beta-Ga2O3 (space group C2/m), C on O's site next to Fe on Ga's site, charge +1, spin 2, on the Ga site with 6 O at a mean 2.00 Å and the O site with 3 Ga at a mean 1.87 Å, about Cs symmetry, nucleus: Ga with 3 O at 1.83 to 1.90 Å and 1 C at 1.99 Å, 3.32 Å from the atom with the most spin, mean of 2 alike by r2SCAN on HSE06 geometries (remark: may be spin-contaminated; the isotropic part lacks core polarization; in a test radical the isotropic part was over 25% off the all-electron value) => A_iso(⁶⁹Ga) 20.0 MHz, axial hyperfine coupling constant b of ⁶⁹Ga (with A∥ = a + 2b) -1.42 MHz